Crystal, Case, Functional, Average B–N bond length over 3 bonds to the defect B [Å]
aluminum nitride (AlN), "B_Al–Sc_Al, charge state +1, Cs symmetry", PBEsol at r2SCAN's lattice, 1.513